formula  system  theory  remark  valence band maximum below the vacuum level [eV]
In2SeS  two-dimensional structure  DFT (r2SCAN)  doubtful  6.48